Calculated properties

Within DLPNO-CCSD(T)/CBS//B3LYP-D4 plus ωB97M-V/SMD solvation with no outer waters and a literature proton hydration energy, the aqueous equilibrium [Hg(C2H3O2)(H2O)3]⁺ ⇌ [Hg(C2H3O2)(OH)(H2O)2] + H⁺ (ligand, in any protonation state: acetate) (remark: the same calculation in ωB97M-V/SMD missed its lab check; the method's mean absolute error on like measurements is 4.4 log units) is found to have an ionisation constant pKa at 25 °C of -2.0.
A defect pair of a Si substitutional on As and a B vacancy defect in cubic boron arsenide (in its lowest form at each charge) was studied in DFT-HSE06 (remark: not checked against measurements), where its ΔEf (q = -2, EF = E_VBM) at a hydrostatic volume change ΔV/V0 = -1.5% equals -70 meV, its ΔEf (q = -2, EF = E_VBM) at a hydrostatic volume change ΔV/V0 = +1.5% equals 54 meV, its formation energy relative to the unstrained crystal at -2% biaxial strain in the (001) plane, most stable orientation, defect charge -2, Fermi energy at the valence band edge equals -484 meV, its formation energy relative to the unstrained crystal at +2% biaxial strain in the (001) plane, most stable orientation, defect charge -2, Fermi energy at the valence band edge equals -366 meV, its change in defect formation energy at -1% strain under uniaxial stress along [110] for charge state -2, most favorable orientation, Fermi level at the VBM equals -268 meV and its change in defect formation energy at +1% strain under uniaxial stress along [110] for charge state -2, most favorable orientation, Fermi level at the VBM equals -134 meV.
Within r²SCAN+rVV10, Ca-doped tetragonal (P42/nmc) Hf0.75Zr0.25O2 with Ca on 3.12% of cation sites and compensating vacancies on 1.56% of O sites (stress-free, one quasi-random Hf23Zr8CaO63 cell) is found to have a density of 9.194 g/cc and an effective polar-mode frequency of 172 cm⁻¹.
Within PBEsol on rescaled r²SCAN geometries, B migration by the interstitial mechanism in WN in Pm-3m (remark: not checked against measurements; a lower path may have been missed) is found to have a migration barrier for 3D diffusion without ZPE correction of 5.34 eV and a ZPE-corrected 3D migration barrier (ZPE from r2SCAN) of 5.31 eV.
the antipolar Pbca phase of HfO2 with Gd substituted on 6.25% of the cation sites and 1.56% of the O sites vacant for charge compensation (clamped to the polar phase's (001) plane at -1% biaxial strain, in its own lowest orientation, one quasi-random Hf30Gd2O63 cell) was studied in r²SCAN+rVV10, where its Gd effective coordination number equals 6.9, its mean bond distance of Gd to its bonded neighbours equals 2.308 angstrom, its Hf effective coordination number equals 6.7, its mean bond distance of Hf to its bonded neighbours equals 2.121 angstrom, its O effective coordination number equals 3.4 and its mean bond distance of O to its bonded neighbours equals 2.126 angstrom.
Within transition-state theory on RPBE//r²SCAN+rVV10, the etch step (*Si)2SiF2 + Br2(g) → (*Si)SiBrF2 + *SiBr (Br2 breaking the Si-Si back bond; once the site has reacted with 1 F2) on F-Si(111) surface with each top Si atom singly terminated (1.15 nm² cell) (remark: r2SCAN+rVV10 missed its lab check on barriers; a lower path may exist; an adsorbed atom starts beneath the surface) is found to have a log10(r/s⁻¹) for barrier crossing per vacant site from the gas at 1 Torr and 25 °C of -17.7, a log10(r/s⁻¹) for barrier crossing per vacant site from the gas at 1 Torr and 250 °C of -9.2 and a log10(r/s⁻¹) for barrier crossing per vacant site from the gas at 1 Torr and 600 °C of -4.5.
Within RPBE, a single Nb adatom at a close-packed step of Rh(100) (remark: the same calculation in r2SCAN+rVV10 missed its lab check on metal adatoms) is found to have an adsorption energy of the adatom attached to the step from the lower terrace, free-atom reference (negative = bound) of -7.451 eV.
Within transition-state theory on rev-vdW-DF2//r²SCAN+rVV10, the ligand transfer F* + Hacac → acac* + HF, which hands acac to a top Ga atom (originally bonded to 3 N and 3 F) on GaN(0001):F (3 F per 4 top Ga) (1.40 nm² cell) (remark: r2SCAN+rVV10 missed its lab check on barriers; a higher saddle may lie on the way; other bonds change too; the barrier may be largely the molecule's release from another site; the polar slab has an unscreened field; the products lie above the transition state) is found to have a log10 of the first-order rate constant in s⁻¹ for reaction of the adsorbed reactant at 150 °C of 7.8, a log10 of the first-order rate constant in s⁻¹ for reaction of the adsorbed reactant at 250 °C of 8.8 and a log10 of the first-order rate constant in s⁻¹ for reaction of the adsorbed reactant at 350 °C of 9.4.
Within DFT-r2SCAN, an O atom (bonded to 3 In and 1 Ga; 2.70 Å from the defect) at an O vacancy holding two H (charge +2; as one H on metal and a hydroxyl; the missing O was bonded to 3 In and 1 Ga; nearest metals Ga at 1.8 Å, In at 2.2 Å, In at 2.5 Å, In at 2.8 Å and In at 3.6 Å) in amorphous indium gallium zinc oxide with an atomic ratio of In:Ga:Zn = 10:1:1 (remark: not checked against measurements; a learned potential made the glass; includes a lasting rearrangement of the glass; without the cell's charged background, about 0.2 eV higher per unit of positive charge; with the core hole its sign may differ) is found to have an initial-state O 1s core-level binding energy shift relative to the O average in the defect-free film of 0.11 eV and an O 1s binding energy shift without final-state effects, relative to the same atom in the absence of the defect of 0.06 eV.
An ordered monolayer of the phosphonic acid C10H6F17O3P (R-PO(OH)2 → RPO3H* + ½ H2, R = 1H,1H,2H,2H-perfluorodecyl) on clean θ-TaN(0001) (Ta-terminated) (2.69 molecules per nm², 1 per cell) was studied in rev-vdW-DF2 (remark: not checked against measurements; the uncoated surface has a lower, rebuilt form; a packing that reacted further is lower, so the layer may not last), where its per-molecule reaction energy ΔEr (from the uncoated surface and gaseous reactant, ΔEr < 0 favorable) equals -3.55 eV and its areal reaction energy ΔE/A (uncoated surface and gas as reference, ΔE < 0 favorable) equals -9.6 eV/nm².
Within ωB97X-D3(BJ), gas-phase protolytic ligand exchange between Zn(C2H5)2 and (CH3)3CNH2 forming Zn((CH3)3CNH)(C2H5) and C2H6 is found to have a newly formed Zn–N bond distance in product 1 of 1.82 angstrom, a MBO of the newly formed Zn–N bond in product 1 of 0.99, a q_Zn (Hirshfeld, product 1) of 0.48 e, a H-C distance (new bond, second product) of 1.10 angstrom and a H-C Mayer BO (bond formed, product 2) of 0.98.
the reaction TiCpCl3* → TiCpCl2* + Cl* on Al-terminated γ-TiAl(110) precovered with 3.7 CH3CH(CH2)CH3 per nm² (1.37 nm² cell) was studied in harmonic transition-state theory on r²SCAN+rVV10//rev-vdW-DF2 (remark: the same calculation in rev-vdW-DF2 missed its lab check on clean surfaces' barriers; the surface itself rearranges; the barrier may be too high, as the path starts above the reactants' lowest state; the energy of spin polarization is rev-vdW-DF2's; the layer rearranges into a higher form than its reference, and a lower one may exist; may include a further rebuilding of the surface; the slab's lower magnetic state isn't used; may be too fast, as any rise to the separated fragments isn't counted), where its log10 of the forward rate constant in s⁻¹ at 200 °C equals 5.6, its log10 of the forward rate constant in s⁻¹ at 300 °C equals 6.9 and its log10 of the forward rate constant in s⁻¹ at 400 °C equals 7.8.
Within DFT-r2SCAN, a Sb interstitial in palladium silicide in P-62m, No. 189 is found to have a QTAIM atomic charge q(Sb) of 0.53 e, a μ(Sb) of 0 μ_B, a trace of the relaxation volume tensor of 26.1 Å³, a d_min(Sb-Pd) of 2.52 angstrom and a d_min(Sb-Si) of 2.96 angstrom.
Within optB88-vdW//rev-vdW-DF2, the reaction SiH2OCH3* → SiHOCH3* + H* on Si-terminated HfSi(210) (axes b < c < a) (remark: not checked against measurements) is found to have a reaction energy at infinite separation of the adsorbed species of 0.11 eV.
cyclo[CCHCHCHCH] on the Al/Cu-terminated η2-CuAl(001) surface (b < c < a setting) was studied in rev-vdW-DF2 (remark: this method missed its lab check), where its ΔE_form (ref. CH4(g) and H2(g)) equals 5.09 eV.
Within HSE06 at r²SCAN's lattice, B on Si's site next to P on Si's site in 4H-SiC in P63mc (4H polytype, charge 0, Cs symmetry) (remark: the defect has a further local mode, which wasn't calculated) is found to have an average distance between the defect P atom and 4 neighboring C atoms of 1.826 angstrom and an average distance between the defect B atom and 3 neighboring C atoms of 1.748 angstrom.